Compound; Space group; Functional; Magnitude of the Ge quadrupole coupling constant [MHz]; Highest NQR transition frequency for Ge [MHz]; V_zz(Si) [×10²¹ V/m²]; EFG asymmetry parameter η at the Si site
monoclinic Ba1 Ge1 S4 Si1; P2₁/m; r2SCAN+rVV10; 54.7; 9.02; -1.47; 0.10